Computed values

Within r2SCAN+rVV10, HfZrBi₄ (I422) is found to have an average imaginary part of the interband relative permittivity (800–2500 nm) of 36.
Within r2SCAN, Hf₄SbAsP₂ (P-6m2) is found to have a NN Hf–P separation of 2.56 angstrom, a NN Hf–As separation of 2.77 angstrom and a NN Hf–Sb separation of 2.92 angstrom.
Within r2SCAN+rVV10, Cs₂LiPuBr₆ (P-3m1) is found to have an E_above_hull of 11 meV atom⁻¹, a cohesive energy of the solid of 3.56 eV/atom, a density ρ of 4.81 g/cm³ and a spin-orbit-corrected formation energy per atom of -1.968 eV/atom.
Within HSE06, CrSi4P4 (P1) is found to have a calculated electronic band gap of 0.0 eV.
YPd₄In₂Ga (R-3m) was studied in r2SCAN, where its density of states at the Fermi level equals 0.41 per eV per atom.
CuSbBO₅ (C2/c) was studied in r2SCAN, where its hole effective mass along a* equals 8.5 m_e, its effective hole mass parallel to b equals 8.6 m_e and its m*h,∥c equals 10 m_e.
Ca2Pd4ZnSn3 (P-4m2) was studied in r2SCAN, where its mean net atomic charge of Ca from Bader analysis equals 1.46 e, its mean net atomic charge of Pd from Bader analysis equals -0.90 e, its mean net atomic charge of Zn from Bader analysis equals 0.22 e and its mean net atomic charge of Sn from Bader analysis equals 0.16 e.
Within r2SCAN+U, HgPu(PO₄)₂ (C2/m) is found to have a NN P–O separation of 1.53 angstrom, a NN Hg–O separation of 2.01 angstrom and a NN Pu–O separation of 2.21 angstrom.
Within r2SCAN, Ag₂Cr₃TaS₈ (P1) is found to have an effective electron mass in the b direction of 1.6 m_e and a me* at 2° from a of 28 m_e.
Within r2SCAN+rVV10, LaSn₂Se₄ (Cmcm) is found to have a Re(ε) at 633 nm of 17 and an ε2 at 633 nm of 7.6.
Within r2SCAN+rVV10, RbUSe₂F (P2₁/m) is found to have an electric field gradient Vzz at Rb of 1.53 ×10²¹ V/m², a (Vxx − Vyy)/Vzz at the Rb site of 0.36, an unsigned quadrupole coupling constant (QCC) of Rb of 4.95 MHz, a highest NQR transition frequency for Rb of 2.53 MHz, an electric field gradient Vzz at F of 2.04 ×10²¹ V/m² and a (Vxx − Vyy)/Vzz at the F site of 0.33.
AuInS₂ (Pnma) was studied in r2SCAN+rVV10, where its ΔEf equals -0.4 eV/atom.